Calculated properties

LAK run on monoclinic iridium ditelluride [No. 12], crystal structure from r²SCAN, cell edges b, c, a in order of increasing length finished: ⟨vF⟩ = 5.13 ×10⁵ m/s